{"formula": "Mo (110)/Nb2O5 (110) interface", "xc": "r²SCAN+rVV10 with HSE06 band edges", "n-type barrier height [eV]": 0.40}
{"formula": "NbAs (103) contact on ThSe2 (001)", "xc": "r²SCAN+rVV10 with HSE06 band edges", "remark": "this method failed a lab check: a barrier's change between two metals on one substrate", "n-type barrier height [eV]": 0.61, "p-type barrier height [eV]": 0.44}
{"formula": "Ca3SnO (110)/SiO2 (100) (P4_12_12) interface", "xc": "r²SCAN+rVV10 with HSE06 band edges", "valence band offset E_v(Ca3SnO) − E_v(SiO2) [eV]": 5.54, "conduction band offset E_c(Ca3SnO) − E_c(SiO2) [eV]": -1.77}
{"formula": "AlAs (110)/InGaAs2 (100) [zincblende (110)] interface, lattice match 2", "xc": "r²SCAN+rVV10", "remark": "not checked against measurements", "valence band offset E_v(AlAs) − E_v(InGaAs2) [eV]": -0.75, "conduction band offset E_c(AlAs) − E_c(InGaAs2) [eV]": 0.69}
{"formula": "film of a-Ti0.7Sc0.3O1.85 on GaN", "xc": "dielectric-dependent PBE0", "remark": "a learned potential made the glass", "calculated E_g of the dielectric [eV]": 4.880}
{"formula": "Si (110) with an Y3Si5 overlayer, with N segregation", "xc": "r²SCAN with HSE06 band edges", "remark": "this method failed its lab check", "n-type barrier height [eV]": 0.40, "p-type barrier height [eV]": 0.72}
{"formula": "F_i at the Mo(110)/4H-SiC(0001) interface", "case": "1.22·10¹⁴ at./cm²", "xc": "HSE06", "remark": "another sort of site lies lower; the contact is strongly strained; the reference site may not be converged; a lone dopant may differ; an idealized interface; the same calculation in r2SCAN failed its lab check on Si and Ge", "dopant energy at the interface minus that in bulk 4H-SiC [eV]": -4.66, "E(impurity at interface) − E(impurity in bulk Mo) [eV]": -4.84, "partition energy, bulk Mo minus bulk 4H-SiC [eV]": 0.17}
{"formula": "Ge (111) deposited on UO2F2 (0001)", "xc": "r²SCAN+rVV10", "shortest interatomic distance across the interface [Å]": 1.84}
{"formula": "Pt2Si (112) deposited on rhombohedral BaTiO3 (11-20)", "xc": "r²SCAN+rVV10", "shortest interatomic distance across the interface [Å]": 1.71, "interfacial dipole energy [eV]": 1.80}
{"formula": "Na2Te (111)/rhombohedral Ga2O3 (0001) interface", "xc": "r²SCAN+rVV10 with HSE06 band edges", "valence band offset E_v(Na2Te) − E_v(Ga2O3) [eV]": 1.17, "conduction band offset E_c(Na2Te) − E_c(Ga2O3) [eV]": -0.74}
{"formula": "film of a-Sr0.9Zn0.1O0.86N0.1 on WS2 monolayer", "xc": "dielectric-dependent PBE0", "remark": "a learned potential made the glass; this method failed its lab check", "calculated E_g of the dielectric [eV]": 3.103}
{"formula": "Fd-3m Ca2Nb2O7(110) on F-43m ZnS(110)", "xc": "r²SCAN+rVV10", "work of separation per unit area [J m⁻²]": 0.70, "shortest interatomic distance across the interface [Å]": 2.02, "interfacial dipole energy [eV]": -0.82}